[HSE06 hybrid DFT] monoclinic ZrO2 [P21/c], F on O's site next to Ga on Zr's site, charge +1, spin 1/2, on the O site with 3 Zr at a mean 2.09 Å, about C1 symmetry, nucleus: Zr with 7 O at 2.04 to 2.33 Å, 2.33 Å from the atom with the most spin (remark: a lower, rearranged state exists; the isotropic part lacks core polarization): axial ⁹¹Zr hyperfine coupling b (A∥ = a + 2b) = 0.39 MHz